Computed values

1. WVS3Se in P3m1: HSE largest spin moment on one atom 1.012 μB
2. rhombohedral barium titanate, under biaxial strain of +1.5% in the (0001) plane: rigid-ion Morse (force field) (remark: doubtful) energy relative to the unstrained cell 6.518 meV/atom, mean in-plane stress, positive in tension 5.294 GPa
3. monoclinic Mo3WTa2C6 in Cm, ε_[001] = +4.5%, uniaxial: GGA-PBE density of states within about 0.4 eV of the Fermi level 0.449 states/eV per atom, energy relative to the unstrained cell 20.14 meV/atom, uniaxial stress, positive in tension 12.67 GPa
4. monoclinic Ta2N2PF in Pc: r2SCAN+rVV10 density of states within about 0.4 eV of the Fermi level 0.272 states/eV per atom
5. monoclinic Y4SbO4Cl in P2/m: GGA-PBE formation energy -2.89 eV per atom
6. cubic Ca3AsCl3 in Pm-3m: HSE06@PBE computed band gap 2.83 eV
7. tetragonal Ga4Pd4ZrSr in P4mm, under biaxial strain of -1.5% in the (001) plane: PET-OMat-S (machine-learned potential) energy relative to the unstrained cell 0.690 meV/atom, mean in-plane stress, positive in tension -0.370 GPa
8. In2GaN3 in Pm, -2.4% uniaxial strain along [010]: GGA-PBEsol volume 13.9 Å³ per atom